{"compound": "α-cristobalite SiO2(101) surface with 4.9 single silanols/nm²", "system": "etch step (*O)2ZrF2 + HF(g) + H2O(g) → (*O)ZrF3···*OH + H2O(g) (HF adding across the Zr-O back bond, with H2O as the proton's relay; once the site has reacted with 1 HF; Zr in place of the reacting Si atom; the site also has a dative bond to *OH), 1.63 nm² cell", "method": "r2SCAN+rVV10", "remark": "so low a frequency is only rough", "lower bound for the imaginary wavenumber at the transition state [cm⁻¹]": 41}
{"compound": "Si0.5Ge0.5(100)-(2×1):Cl (one Cl per dimer atom)", "system": "etch step Cl2(g) → Cl (on the site's neighbour Ge and the site's own Ge) + Cl (on the site's own Ge), with the surface's Ge-Ge parted (the first reaction of Cl2 near the Ge-Si back bond of (*Ge)(*Si)GeCl2; once the site has reacted with 1 Cl2), at a site with one Ge that starts bonded to Cl at 2.18, Cl at 2.27, Si at 2.44 and Ge at 2.52 Å, 1.22 nm² cell", "method": "r2SCAN+rVV10", "remark": "includes the strain of a crowded layer; one random arrangement of the alloy; so low a frequency is only rough", "lower bound for the imaginary wavenumber at the transition state [cm⁻¹]": 36}
{"compound": "H-Si(100) surface (2×1, 1 H on each dimer atom)", "system": "etch step (*Si)2(*SiH)SiF + HF(g) + H2O(g) → (*Si)(*SiH)SiF2 + *SiH + H2O(g) (HF breaking the Si-Si back bond, with H2O as the proton's relay; biaxially strained by -2%), 1.14 nm² cell", "method": "r2SCAN+rVV10", "remark": "the saddle covers only a later part of the step", "lower bound for the imaginary wavenumber at the transition state [cm⁻¹]": 290}
{"compound": "(0001) face of β-Si3N4 bearing 6.0 NH2 and 6.0 NH per 100 Å²", "system": "reaction N-SiH2I* + H → N-SiH2* + HI (ligand's removal by a hydrogen atom; following N-H* + SiH2I2 → N-SiH2I* + HI; the grafted Si is bonded to one NH of the surface), 1.50 nm² cell", "method": "r2SCAN+rVV10", "remark": "the saddle may be that of another motion; so low a frequency is only rough", "imaginary wavenumber of the transition state (lower limit) [cm⁻¹]": 23}
{"compound": "H-Ge(100) surface (2×1, 1 H on each dimer atom)", "system": "etch step (*Ge)2(*GeH)GeH + HF(g) + HF(g) → (*Ge)2(*GeH)GeF + HF(g) + H2(g) (HF replacing H, with a second HF as the proton's relay), 1.28 nm² cell", "method": "r2SCAN+rVV10", "remark": "so low a frequency is only rough", "lower bound for the imaginary wavenumber at the transition state [cm⁻¹]": 179}